Within HSE06 on r²SCAN geometries, an O atom (bonded to 1 In, 1 Ga and 1 Zn at 1.80 to 2.10 Å) in amorphous InGaZnO₄ cooled from the melt at 270 K/ps (quenched, defect-free, sample ID 8) (remark: such values missed their lab check; a learned potential made the glass) is found to have a ¹⁷O quadrupolar coupling constant C_Q of 6.27 MHz.
Within r2SCAN, an O atom (bonded to 2 Ga and 1 Zn; 3.92 Å from the defect) at an O vacancy (charge 0; the missing O was bonded to 3 Ga; nearest metals Ga at 1.4 Å, Ga at 1.6 Å, Ga at 2.3 Å, Ga at 3.4 Å and Zn at 3.4 Å) in amorphous gallium-zinc oxide (2:1 Ga:Zn) (remark: such values missed their lab check; a learned potential made the glass) is found to have a ¹⁷O quadrupolar coupling constant C_Q of 6.15 MHz and a quadrupolar asymmetry parameter ηQ of 0.20.
Within LAK on r²SCAN geometries, an O atom (bonded to 2 In and 1 Zn; 2.94 Å from the defect) at interstitial H (charge +1; as a hydroxyl; nearest metals In at 2.4 Å, In at 2.7 Å, In at 2.8 Å, In at 2.9 Å and In at 3.3 Å) in amorphous indium-zinc oxide (2:1 In:Zn) (remark: such values missed their lab check; a learned potential made the glass) is found to have a ¹⁷O quadrupolar coupling constant C_Q of 4.29 MHz.
Within r2SCAN, an O atom (bonded to 3 In and 1 Ga; 2.83 Å from the defect) at an O vacancy holding one H (charge -1; as H on metal; the missing O was bonded to 2 In, 1 Ga and 1 Zn; nearest metals Zn at 1.9 Å, In at 2.0 Å, In at 2.5 Å, Ga at 2.6 Å and Zn at 3.2 Å) in amorphous In-Ga-Zn oxide (In:Ga:Zn = 2:1:2) (remark: such values missed their lab check; a learned potential made the glass; metals trap two of the electrons, and in HSE06 such forms are almost never as stable as charge +1) is found to have a ¹⁷O quadrupolar coupling constant C_Q of -1.39 MHz and a quadrupolar asymmetry parameter ηQ of 0.23.
An O atom (bonded to 2 In and 1 Ga; 3.84 Å from the defect) at an O vacancy holding one H (charge +1; as H on metal; the missing O was bonded to 3 In; nearest metals In at 2.1 Å, In at 2.1 Å, In at 2.1 Å, Ga at 3.5 Å and In at 3.8 Å) in amorphous mixed oxide of indium, gallium and zinc in the atomic proportions 3:1:1 was studied in HSE06 on r²SCAN geometries (remark: such values missed their lab check; a learned potential made the glass), where its ¹⁷O quadrupolar coupling constant C_Q equals 5.35 MHz.
Within HSE06 on r²SCAN geometries, an O atom (bonded to 2 In and 2 Ga; 3.20 Å from the defect) at an O vacancy holding one H (charge -1; as H on metal; the missing O was bonded to 1 In, 1 Ga and 1 Zn; nearest metals In at 2.0 Å, Zn at 2.1 Å, Ga at 2.6 Å, Ga at 3.2 Å and Zn at 3.5 Å) in amorphous mixed oxide of indium, gallium and zinc in the atomic proportions 1:2:1 (remark: such values missed their lab check; a learned potential made the glass; metals trap two of the electrons, and in HSE06 such forms are almost never as stable as charge +1; includes a lasting rearrangement of the glass) is found to have a ¹⁷O quadrupolar coupling constant C_Q of 2.89 MHz.
An O atom (bonded to 3 In at 2.06 to 2.09 Å) in amorphous indium-zinc oxide (1:2 In:Zn) (quenched, defect-free, sample ID 2) was studied in LAK on r²SCAN geometries (remark: such values missed their lab check; a learned potential made the glass), where its ¹⁷O quadrupolar coupling constant C_Q equals 4.83 MHz.
Within r2SCAN, an O atom (bonded to 2 In and 1 Ga; to 3 In and 1 Ga without the defect; 3.08 Å from the defect) at an O vacancy holding one H (charge +1; as H on metal; the missing O was bonded to 3 In and 1 Zn; nearest metals In at 2.1 Å, In at 2.2 Å, Zn at 2.4 Å, In at 2.8 Å and In at 3.4 Å) in amorphous mixed oxide of indium, gallium and zinc in the atomic proportions 10:1:1 (remark: such values missed their lab check; a learned potential made the glass) is found to have a ¹⁷O quadrupolar coupling constant C_Q of 4.33 MHz and a quadrupolar asymmetry parameter ηQ of 0.15.
An O atom (bonded to 3 In and 1 Ga; 3.62 Å from the defect) at interstitial H (charge -1; as H on metal; nearest metals In at 1.9 Å, In at 2.0 Å, In at 3.2 Å, In at 3.4 Å and In at 3.5 Å) in amorphous indium-gallium oxide (3:1 In:Ga) was studied in LAK on r²SCAN geometries (remark: such values missed their lab check; a learned potential made the glass; usually not the lowest form at this charge), where its ¹⁷O quadrupolar coupling constant C_Q equals -2.24 MHz.
An O atom (bonded to 1 Ga and 1 Zn; to 1 In, 1 Ga and 1 Zn without the defect; 2.16 Å from the defect) at an O vacancy (charge +2; the missing O was bonded to 1 In, 2 Ga and 1 Zn; nearest metals In at 2.2 Å, Ga at 2.2 Å, Ga at 2.4 Å, Zn at 3.1 Å and Ga at 3.2 Å) in amorphous mixed oxide of indium, gallium and zinc in the atomic proportions 4:2:3 was studied in HSE06 on r²SCAN geometries (remark: such values missed their lab check; a learned potential made the glass; the structure isn't a minimum in HSE06; the sign means little, as η is near 1), where its ¹⁷O quadrupolar coupling constant C_Q equals 4.69 MHz.
Within r²SCAN with semicore states, an O atom (bonded to 3 In and 1 Ga at 1.83 to 2.49 Å) in amorphous indium-gallium oxide (2:1 In:Ga) (quenched, defect-free, sample ID 1) (remark: such values missed their lab check; a learned potential made the glass) is found to have a ¹⁷O quadrupolar coupling constant C_Q of 3.96 MHz.
Within r2SCAN, an O atom (bonded to 2 In and 1 Zn; 3.16 Å from the defect) at an O vacancy holding two H (charge 0; as two H on metals; the missing O was bonded to 4 In; nearest metals In at 1.9 Å, In at 2.4 Å, In at 2.6 Å, In at 3.5 Å and In at 3.6 Å) in amorphous mixed oxide of indium, gallium and zinc in the atomic proportions 2:1:1 (remark: such values missed their lab check; a learned potential made the glass; includes a lasting rearrangement of the glass) is found to have a ¹⁷O quadrupolar coupling constant C_Q of 4.94 MHz and a quadrupolar asymmetry parameter ηQ of 0.21.
An O atom (bonded to 1 In and 2 Zn; 3.64 Å from the defect) at an O vacancy (charge +2; the missing O was bonded to 2 In and 2 Zn; nearest metals In at 2.2 Å, Zn at 2.5 Å, Zn at 2.5 Å, In at 2.7 Å and In at 3.2 Å) in amorphous indium-zinc oxide (1:3 In:Zn) was studied in LAK on r²SCAN geometries (remark: such values missed their lab check; a learned potential made the glass), where its ¹⁷O quadrupolar coupling constant C_Q equals 3.51 MHz.
Within HSE06 on r²SCAN geometries, an O atom (bonded to 3 In; 3.38 Å from the defect) at interstitial H (charge -1; as a hydroxyl; nearest metals In at 2.6 Å, In at 2.7 Å, In at 3.0 Å, In at 3.1 Å and In at 3.2 Å) in In₂O₃ in the amorphous phase (remark: such values missed their lab check; a learned potential made the glass; it may ionize in a larger cell; metals trap two of the electrons, and in HSE06 such forms are almost never as stable as charge +1; includes a lasting rearrangement of the glass) is found to have a ¹⁷O quadrupolar coupling constant C_Q of 5.53 MHz.
An O atom (bonded to 1 In and 3 Zn; 3.88 Å from the defect) at interstitial H (charge +1; as a hydroxyl; nearest metals Ga at 2.5 Å, Zn at 2.5 Å, Zn at 2.6 Å, Zn at 2.7 Å and In at 2.8 Å) in amorphous In-Ga-Zn oxide (In:Ga:Zn = 1:1:4) was studied in HSE06 on r²SCAN geometries (remark: such values missed their lab check; a learned potential made the glass), where its ¹⁷O quadrupolar coupling constant C_Q equals 2.99 MHz.
Within LAK on r²SCAN geometries, an O atom (bonded to 1 In, 1 Ga and 1 Zn; to 2 In, 1 Ga and 1 Zn without the defect; 1.54 Å from the defect) at interstitial H (charge +1; as a hydroxyl; nearest metals In at 2.3 Å, In at 2.6 Å, In at 2.7 Å, In at 2.7 Å and Ga at 3.0 Å) in amorphous In-Ga-Zn oxide (In:Ga:Zn = 2:2:1) (remark: such values missed their lab check; a learned potential made the glass; includes a lasting rearrangement of the glass) is found to have a ¹⁷O quadrupolar coupling constant C_Q of -3.40 MHz.
An O atom (bonded to 2 Ga and 1 Zn; 3.45 Å from the defect) at an O vacancy (charge +2; the missing O was bonded to 1 Ga and 2 Zn; nearest metals Zn at 2.4 Å, Zn at 2.6 Å, Ga at 2.8 Å, Ga at 3.4 Å and Ga at 3.4 Å) in amorphous mixed oxide of indium, gallium and zinc in the atomic proportions 1:3:2 was studied in HSE06 on r²SCAN geometries (remark: such values missed their lab check; a learned potential made the glass), where its ¹⁷O quadrupolar coupling constant C_Q equals 6.60 MHz.
An O atom (bonded to 4 Zn; 3.18 Å from the defect) at an O vacancy (charge 0; the missing O was bonded to 2 In and 2 Zn; nearest metals Zn at 1.7 Å, In at 1.8 Å, In at 2.0 Å, Zn at 2.4 Å and Zn at 3.1 Å) in amorphous In-Ga-Zn oxide (In:Ga:Zn = 5:1:6) was studied in LAK on r²SCAN geometries (remark: such values missed their lab check; a learned potential made the glass), where its ¹⁷O quadrupolar coupling constant C_Q equals -1.99 MHz.